r²SCAN run on B substituting Si at the coincidence heterointerface of B20-structure CoSi(001) with O-terminated α-quartz SiO2(0001), substituting for Si 0.3 Å from the interface plane, towards the SiO2, one solute atom per 1.54 nm², matched at 8:7 surface cells, rotated by 0°, SiO2 strained by 2.9% and 1.8% (remark: not checked against measurements; an idealized interface, with no sites tried inside the SiO2; the partner has distorted; the host has moments that may be an artifact; the interface was relaxed in a higher electronic state) finished: E_seg vs. substitutional solute in bulk CoSi (E_seg < 0: segregation favored) = -0.73 eV